Simulation summary

compound  case  functional  remark  result
loss of one O atom from adsorbed MoO$_2$Br$_2$ to the Mo(321) surface, leaving MoOBr$_2$* and O*, at a boron precoverage of 16.2 atoms per nm²  1.11 nm² cell  harmonic transition-state theory on rev-vdW-DF2  this method missed its lab check on clean surfaces' barriers; it may split as it lands; the barrier may be too high, as the path starts above the reactants' lowest state; the surface itself rearranges; the layer rearranges into a higher form than its reference, and a lower one may exist; the search may have missed a lower arrangement of the layer; a lower path, on which other bonds change too, may exist; may be too fast, as any rise to the separated fragments isn't counted; further bonds break past the saddle  log10(k$_f$/s⁻¹) at 200 °C 3.8; log10(k$_f$/s⁻¹) at 300 °C 5.5; log10(k$_f$/s⁻¹) at 400 °C 6.7
the reaction SiClOCH3* → CH3O* + SiCl* on Si-terminated ZrSi2(021) (axes c < a < b)  -  harmonic transition-state theory on r²SCAN+rVV10//rev-vdW-DF2  the same calculation in rev-vdW-DF2 missed its lab check on barriers; the barrier may be too low, as DFT didn't follow the whole path  log10(k$_f$/s⁻¹) at 200 °C 3.8; log10(k$_f$/s⁻¹) at 300 °C 5.2; log10(k$_f$/s⁻¹) at 400 °C 6.2; 300 °C reverse rate constant per site at unit coverages, log10(k/s⁻¹) -1.0